baddeleyite-type HfO₂, zirconium substituting for hafnium (Zr_Hf), minimum-energy configuration at every charge state
functional: DD-r2SCAN
remark: the supercell may bias an open shell's anisotropy; not checked against measurements
slope of the formation energy with tensile biaxial strain in the (001) plane (charge -1, Fermi level at the valence band top): -70 meV/%
slope of the formation energy with tensile strain under uniaxial stress along [100] (charge -1, Fermi level at the valence band top): -81 meV/%